Simulation summary

According to r2SCAN+rVV10, the (001) surface of Sc5Te2 [Cmcm, no. 63] has a vacuum work function of 3.3 eV.
According to r²SCAN, the (001) surface of La2SnO [P4/nmm, no. 129] has a vacuum work function of 3.4 eV.
At the r²SCAN level, the (021) surface of CaY5Ag6 [Cmmm, no. 65] shows a vacuum work function of 3.0 eV.
At the PBEsol level, the (100) surface of TaBe [Cmcm, no. 63] shows a vacuum work function of 4.2 eV.
At the r²SCAN level, the (100) surface of KAu2Sn [Pnma, no. 62] shows a vacuum work function of 2.9 eV.
At the r²SCAN level, the (0001) surface of Ti3Ga2C2 [P-3m1, no. 164] shows a vacuum work function of 4.5 eV.
At the PBEsol level, the (110) surface of B11 TiAu [P4/nmm, no. 129] shows a vacuum work function of 4.6 eV.
At the PBEsol level, the (221) surface of Heusler CuAuZn2 shows a vacuum work function of 4.5 eV.
According to r²SCAN, the (10-10) surface of RuO3 (ruthenium(VI) oxide) [P6322, no. 182] has a vacuum work function of 7.0 eV.
At the r²SCAN level, the (201) surface of TaFePd6 [P4/mmm, no. 123] shows a vacuum work function of 4.9 eV.
At the r²SCAN level, the (21-30) surface of Ta2Mn3Ir [P63/mmc, no. 194] shows a vacuum work function of 4.1 eV.
At the PBEsol level, the (101) surface of YSn2 [Cmcm] shows a vacuum work function of 3.8 eV.
According to r²SCAN, the (0001) surface of Co3Si [P63/mmc, no. 194] (NM calculation) has a vacuum work function of 5.0 eV.
At the r2SCAN+rVV10 level, the (100) surface of Co3Ga2Ge2 [Immm] shows a vacuum work function of 4.8 eV.
According to PBEsol, the (30-2) surface of Sc2Zr3Ge4 [P21/c, no. 14] has a vacuum work function of 3.8 eV.
According to r²SCAN, the (102) surface of MnNiAl2 [P4/mmm, no. 123] has a vacuum work function of 4.7 eV.
According to r²SCAN, the (021) surface of Zr2Tc [Cmcm, no. 63] has a vacuum work function of 3.3 eV.
According to r²SCAN, the (221) surface of Pt2Cu13 [P-1] has a vacuum work function of 4.9 eV.
According to r²SCAN, the (20-1) surface of Hf4Zn2O [C2/m, no. 12] has a vacuum work function of 3.6 eV.
At the r²SCAN level, the (201) surface of B20 PtGa shows a vacuum work function of 4.8 eV.
At the r2SCAN+rVV10 level, the (100) surface of rock-salt yttrium(II) oxide shows a vacuum work function of 3.7 eV.
According to r²SCAN, the (01-12) surface of Co3Ru4 [R-3m, no. 166] has a vacuum work function of 4.7 eV.
According to r²SCAN, the (103) surface of AcSn5 [Immm, no. 71] has a vacuum work function of 3.9 eV.
According to r²SCAN, the (10-2) surface of Mg6AgIn3 [P21/m, no. 11] has a vacuum work function of 3.8 eV.